{"formula": "HfZr12Zn3", "sg": "P4/mmm", "case": "neutral C interstitial, 32-atom cell", "xc": "r2SCAN", "DOS within ~0.4 eV of EF [states/eV per atom]": 0.928}
{"formula": "Mo1 Nb1 W2", "case": "(010)-oriented slab, about 9 Å thick (on the ordered crystal's own axes), with Ta for the outermost Mo", "xc": "r2SCAN", "WF [eV]": 4.76}